First-principles data

[r2SCAN+rVV10 with HSE06 band edges] MgCdGe₂As₄ (I4̄), Al incorporated on the Mg sublattice, at the allowed chemical potentials that minimize its formation energy (remark: further charges may be stable): defect formation enthalpy with the Fermi energy at midgap = 0.36 eV
[r2SCAN+rVV10 with HSE06 band edges] Ga₇AlSb₈ (F4̄3m), Si incorporated on the Al sublattice, at the allowed chemical potentials that minimize its formation energy: defect formation enthalpy with the Fermi energy at midgap = 0.73 eV